Simulation summary

- bare Ni(111) surface, surface Ni atom (bonded to 9 Ni, and to Mo of the adsorbate; level with the adsorbate-free surface's top heavy atom) beside the adsorbed product of the step MoO2Cl2 → MoO2Cl* + Cl*, surface coverage 1.20 nm⁻²: r²SCAN ΔSCF on r²SCAN+rVV10 geometries (remark: its lab check passed, but had no case like this; its calibration, in a metal, may not carry over; the product may have lower forms; about the mean of a spin-split line) E_B(Ni 2p3/2) (E_F = 0, calibrated to one experimental line) 852.62 eV